Calculated properties

Calculations on the reaction Ir(C2H4)2(acac)(g) + 13/2 H2(g) → Ir(s) + 2 CO(g) + 7 CH4(g) (acac: acetylacetonate) with CCSD(T) with measured sublimation enthalpies yield a reaction enthalpy at 298 K of -5.20 eV.

With CCSD(T) with measured sublimation enthalpies, we obtain for the reaction Cu(hfac)(vtms)(g) + 5/2 H2(g) + 4 O2(g) → Cu(s) + vtms(g) + 5 CO2(g) + 6 HF(g) (hfac: hexafluoroacetylacetonate, vtms: vinyltrimethylsilane, SiC5H12) a reaction enthalpy at 298 K of -20.32 eV.

Calculations on the reaction Cu(P(CH3)3)(acac)(g) + [AlI3]2(g) + 2 H2(g) → CuAl(s) + Al(acac)I2(g) + P(CH3)3(g) + 4 HI(g) (acac: acetylacetonate) with CCSD(T) with measured sublimation enthalpies and rev-vdW-DF2's formation energy of the solid yield a reaction enthalpy at 298 K of 2.14 eV.

With ωB97M(2) with measured sublimation enthalpies and rev-vdW-DF2's formation energy of the solid, we obtain for the reaction Ru(acac)3(g) + 4 Al(CH3CH(CH2)CH3)3(g) → RuAl(s) + 3 Al(CH3CH(CH2)CH3)2(acac)(g) + 6 CH3C(CH2)CH3(g) + 3 H2(g) (acac: acetylacetonate) (remark: the same calculation in ωB97M-V missed its lab check) a reaction enthalpy at 298 K of -4.44 eV.

Calculations on the deposition of Ni(s) from NiCl2(g) and 1/2 N2H4(g), releasing 1/2 N2(g) and 2 HCl(g) with ωB97M(2) with measured sublimation enthalpies (remark: the same calculation in ωB97M-V missed its lab check) yield a reaction enthalpy at 298 K of -1.51 eV.

With CCSD(T) with measured sublimation enthalpies and rev-vdW-DF2's formation energy of the solid, we obtain for the reaction WBr5(gas) + 9/2 SiH3CH3(gas) ⟶ WSi2(solid) + 5/2 SiBr2(gas) + 27/4 H2(gas) + 9/2 CH3(gas) a reaction enthalpy at 298 K of 8.02 eV.

Calculations on the deposition of W(s) from WCl5(g) and 5/4 CH3OH(g), releasing 5/4 CO(g) and 5 HCl(g) with ωB97M(2) with measured sublimation enthalpies (remark: the same calculation in ωB97M-V missed its lab check) yield a reaction enthalpy at 298 K of 1.47 eV.

With CCSD(T) with measured sublimation enthalpies and rev-vdW-DF2's formation energy of the solid, we obtain for the reaction 2 Ni(PF3)4(g) + 27 AlH3(N(CH3)3)(g) → Ni2Al3(s) + 24 AlF(g) + 27 N(CH3)3(g) + 57/2 H2(g) + 8 PH3(g) a reaction enthalpy at 298 K of 16.65 eV.